Calculated properties

Ti at the Σ3 (112)[1-10] coherent twin boundary in bcc W (substitutional solute on the W site, 1.36 atoms nm⁻²) was studied in r²SCAN (remark: the solute's site lies off the boundary plane), where its shortest Ti-W distance equals 2.76 Å, its Bader charge of the Ti solute equals 1.30 e and its expansion normal to the boundary, relative to the clean one equals 0.00 Å.